Computed values

compound; symmetry; case; experiment; theory; remark; result
interstitial O inside the layer in free-standing monolayer 2H-WSe2; -; -; -; rev-vdW-DF2; not checked against measurements; binding energy of the free neutral atom to the sheet (positive if bound) 3.57 eV
the reaction Mo((CH3)3CN)(N(CH3)2)* → Mo((CH3)3CN)* + N(CH3)2* on Mo(321); -; -; -; r2SCAN+rVV10//rev-vdW-DF2; "the same calculation in rev-vdW-DF2 missed its lab check; a ligand is bound by another atom than usual"; intrinsic activation energy of the surface step, from the adsorbed reactant 0.89 eV
OH-terminated amorphous SiO2 (4.1 OH nm⁻²); -; "reaction O-H* + Ru(cymene)(chd) → O-Ru(chd)(cymene·H)* (Ru(cymene)(chd) = (1,3-cyclohexadiene)(p-cymene)ruthenium) at a full inhibitor layer of bis(dimethylamino)dimethylsilane (bound by SiMe2(NMe2)2 + H* → SiC4H12N* + C2H7N; 2.1 per nm²), slab cell with a surface area of 1.45 nm²"; -; r2SCAN+rVV10; "not checked against measurements; one patch of a glass that a learned potential made; the slab has a lower form"; ΔEr for forming the adsorbed products from the non-interacting reactants 0.94 eV
Si; -; Ge-Zn pair (Ge_Si–Zn_Si), charge +1, spin 3/2, about C3v symmetry, nucleus: Si with 4 Si at 2.36 Å, 5.95 Å from the atom with the most spin, mean of 6 alike; -; hybrid DFT (HSE06); "the ground state is unsure; probably depends on the cell's size; sensitive to the k-mesh; the isotropic part lacks core polarization"; "isotropic part of the ²⁹Si hyperfine tensor -2.54 MHz; anisotropic ²⁹Si hyperfine constant b (A∥ = a + 2b) -1.62 MHz"
gas-phase dissociative electron attachment e⁻ + MoMeCl → MoMe⁻ + Cl; -; -; -; CCSD(T)//ωB97X-D3(BJ); not checked against measurements; 0 K thermochemical threshold energy 3.37 eV
gaseous TiCl2(OH)⁻; -; triplet, anion of: dichloro(hydroxo)titanium; -; ωB97X-D3(BJ); a structure keeps a stray imaginary mode; "centre-to-ligand Ti–Cl distance 2.374 Å; titanium–oxygen distance 1.863 Å; Cl–Ti–Cl angle 112 deg; Cl–Ti–O angle 124 deg"
Si0.5Ge0.5(100)-(2×1), with one F on each dimer atom; -; etch step (*Ge)2(*SiF)GeF → the surface without it + GeF2(g) (GeF2 leaving, with its neighbour's F), A = 1.22 nm² per surface cell; -; transition-state theory on rev-vdW-DF2//r2SCAN+rVV10; "r2SCAN+rVV10 missed its lab check on barriers; for the first to leave a perfect terrace; its electronic state is in doubt; one random arrangement of the alloy; the products lie above the transition state"; "decimal logarithm of the rate constant for surmounting the barrier (s⁻¹) at T = 25 °C -43.7; decimal logarithm of the rate constant for surmounting the barrier (s⁻¹) at T = 250 °C -18.6; decimal logarithm of the rate constant for surmounting the barrier (s⁻¹) at T = 600 °C -5.3"
wurtzite GaN; P63mc; Si on N's site, in its lowest form at each charge; GaN (P63mc): defect level above the valence band 0.19 eV (for Si, acceptor); hybrid DFT (HSE06); not checked against measurements; "trap level Et − Ev (1-/0) 1.81 eV; pressure coefficient of the (0/-1) transition level relative to the valence band maximum 8 meV/GPa; shift per unit pressure of the (0/-1) trap depth measured from the conduction band edge, EC − ET 30 meV/GPa"